Calculated properties

At the PBEsol at r2SCAN's lattice level, a defect pair of Hf-site Ta and interstitial H (Ta(Hf)–H(i)) in monoclinic hafnium oxide (charge 0, C1 symmetry, local vibrational mode: the 3rd highest of 3) shows a harmonic wavenumber of 971 cm⁻¹. At the r2SCAN level, C on Si's site next to interstitial Na in alpha-quartz SiO2 in P3221 (charge 0, C1 symmetry, local vibrational mode: the 2nd highest of 2, in a phonon gap) (remark: its lab check passed, but had no case like this; may lie within the host's longitudinal optical band) shows a harmonic wavenumber of 893 cm⁻¹, a harmonic frequency with ¹³C substituted for ¹²C at the defect C atom of 886 cm⁻¹ and a ¹⁸O-labelled mode wavenumber in the harmonic approximation (label replacing one ¹⁶O at 1.39 Å from the C of the defect) of 885 cm⁻¹. According to r2SCAN+rVV10, the band of the symmetric Si-C stretch of CH3 bonded to Si (mixed with the bend of NH bonded to two Si; one mode per cell) at the reacting site after the step N-H* + SiMe3(NMe2) → N-SiMe3* + HNMe2 on (2×1)-reconstructed Si(100) surface with each dimer capped by one NH2 and one H and all NH2 on the same side of the row (1.2 nm² supercell) (remark: the product may have lower forms) has a harmonic wavenumber of 591 cm⁻¹ and a harmonic freq. (deuterated, H → D) of 525 cm⁻¹. At the PBEsol level, the band of the symmetric C-H stretch of CH3 bonded to Si (3 modes per cell) at the reacting site after the step N-H* + SiMe3Cl → N-SiMe3* + HCl on β-Si3N4(0001) (NH2: 6.0 nm⁻², NH: 6.0 nm⁻²) (1.5 nm² supercell) (remark: such values missed their lab check in r2SCAN+rVV10; the product may have lower forms) shows an intensity-weighted band centre (harmonic) of 2940 cm⁻¹. According to PBEsol at r2SCAN's lattice, O-site C (C(O)) in sapphire (alumina) (charge +2, C1 symmetry, local vibrational mode: the only one) (remark: its lab check passed, but had no case like this; may lie within the host's longitudinal optical band) has a harmonic wavenumber of 904 cm⁻¹. At the HSE06 at r2SCAN's lattice level, interstitial C in beta-Ga2O3 in C2/m (charge +4, Cs symmetry, local vibrational mode: the 2nd highest of 4 found about its light atoms) (remark: its lab check passed, but had no case like this; further local modes may be missing) shows a harmonic wavenumber of 1437 cm⁻¹.